{"compound": "hydrogen at an interstitial site near the junction of monoclinic-phase ZrO₂(001) and amorphous SiO₂", "system": "amorphous SiO₂ layer, 0.4 Å away from interface 1, bonded to 1 oxygen when the charge is +1 and to 2 zirconium when it is -1", "method": "HISS", "remark": "one site in one model; a metastable level in HSE06; the H stays a proton, with its electrons on the stack's own atoms; its depth differs with its charge; the same calculation in HSE06 missed its lab check", "transition level above valence band of monoclinic ZrO2 (0/-1) [eV]": 4.11}